Calculated properties

## defect complex V_Al + 3 H near the heterointerface of an amorphous Al₂O₃ film on amorphous InGaZnO₄, d_int = 1.8 Å (in a-Al₂O₃, from interface #1)
HISS results
remark: one site in one model; shallow levels aren't counted
stable charge q between the valence and conduction band edges of a-InGaZnO₄: 0.00 e